DFT results

When a two-dimensional (2D) nanosheet of 4H-tin disulfide (1L) is calculated with PBE+D3(BJ), the formation energy from the elements is -0.5 eV/atom.